Relaxed structures from a DFT study of an ordered monolayer of the phosphonic acid C12H27O3P (R-PO(OH)2 → RPO3H* + ½ H2, R = dodecyl) on bare CoSi2(111), ending in a Si-Co-Si trilayer

They can include metastable forms, forms that only their symmetry keeps from distorting, and reference structures, such as a clean host or a free molecule. Many lattices were held, and may come from another functional. Learned potentials proposed many of the starting structures, and made any amorphous part.

A slab (15 Co and 30 Si atoms), relaxed in rev-vdW-DF2 with the first 15 atoms held:
45
Lattice="-9.3821 3.2501 0 0 -6.5001 0 0 0 48" pbc="T T F"
Si -5.629 -3.25 1
Si -1.876 -3.25 1
Si -7.506 0 1
Si -3.753 0 1
Si 0 0 1
Co -3.753 -4.333 1.766
Co 0 -4.333 1.766
Co -5.629 -1.083 1.766
Co -1.877 -1.083 1.766
Co -7.506 2.167 1.766
Si -1.877 -5.417 2.532
Si -7.506 -2.167 2.532
Si -3.753 -2.167 2.532
Si 0 -2.167 2.532
Si -5.629 1.083 2.532
Si -3.748 -4.349 4.049
Si -9.375 -1.096 4.049
Si -5.624 -1.097 4.049
Si -1.871 -1.097 4.049
Si -7.497 2.152 4.049
Co -1.87 -5.426 4.887
Co -7.499 -2.178 4.887
Co -3.747 -2.177 4.887
Co -9.377 1.075 4.887
Co -5.623 1.072 4.889
Si -5.624 -3.256 5.728
Si -1.871 -3.256 5.725
Si -7.5 -0.007 5.728
Si -3.747 -0.007 5.73
Si -9.377 3.245 5.728
Si -1.869 -5.436 7.209
Si -7.493 -2.187 7.211
Si -3.743 -2.184 7.21
Si -9.368 1.066 7.208
Si -5.618 1.065 7.209
Co -5.619 -3.277 8.044
Co -1.864 -3.269 8.036
Co -7.492 -0.022 8.046
Co -3.746 -0.021 8.048
Co -9.373 3.229 8.043
Si -3.739 -4.347 8.758
Si -9.375 -1.102 8.751
Si -5.621 -1.108 8.758
Si -1.866 -1.1 8.751
Si -7.501 2.15 8.76
